Calculated properties

With GGA-PBEsol, we obtain for S replacing F (SF) in MnSrF₆ (R3̄m) (1/24 substitution) (remark: doubtful: the cell isn't fully relaxed) a net spin magnetic moment per cell of 11 Bohr magnetons and a max. atomic spin moment ms of 2.485 Bohr magnetons. Calculations on Zn₆IrCaBa (P3m1) with OFR2 yield a calculated bandgap of 0.0 eV. With WC, we obtain for Zn₃Hg₃S₂Se₄ (P3m1) a calculated highest occupied to lowest unoccupied eigenvalue gap of 0.055 eV. Calculations on the (0001) surface plane of AlCo₂Fe₂ (R3̄m) (film thickness 4.1 Å) with GGA-PBEsol yield a γ_surf of 2.9 J/m². Calculations on Fe replacing W (FeW) in α-WO₃ (P4/nmm) (25% Fe substitution) with r²SCAN (remark: doubtful: two programs disagree under PBEsol) yield a power reflection coefficient at 589 nm of 23.76 %, a refractive index at 589 nm of 2.638, a k (589 nm) of 0.779, a refractive index at 193 nm of 0.856 and a k (193 nm) of 1.506. Calculations on the (110) surface plane of Ag₅ZrMg₄ (P4/mmm) (film thickness 8.9 Å) with r²SCAN yield a γ_surf of 1.1 J/m². Calculations on Ga substituting for Sn in SrSnF6 (Fm-3m) (1 in 4) with vdW-DF2 yield a net spin magnetic moment per cell of 1 Bohr magnetons and a max. atomic spin moment ms of 0.144 Bohr magnetons. With HSEsol, we obtain for LaScGa2 (P4/mmm) a density of states within about 0.4 eV of the Fermi energy of 0.455 states/eV per atom. Calculations on a neutral native Ni interstitial (Niᵢ) in In₄NiPd (Fmmm) (24 atoms per supercell) with HISS yield a density of states within about 0.4 eV of the Fermi energy of 0.310 states/eV per atom. Calculations on a film, in (100) orientation, of GaPt₂Sc₂ (≈8-Å-thick layer, indices in the ordered crystal's lattice basis) with GGA-PBEsol yield a density of states within about 0.2 eV of the Fermi energy of 0.738 states/eV per atom. With GGA-PBEsol, we obtain for the (100) surface plane of MoNaKO₂F₄ (P4/nmm) (film thickness 12.0 Å) (remark: doubtful: the cells may differ in a second way, such as a distortion that only some of them made, so their differences needn't come from the stated change) an electron affinity of 4.1 eV. Calculations on the (010) surface of Co6Al5Ge (Cmmm) (6.0 Å film) with BEEF-vdW yield a density of states within about 0.2 eV of the Fermi energy of 0.731 states/eV per atom and a max. atomic spin moment ms of 0.000 Bohr magnetons.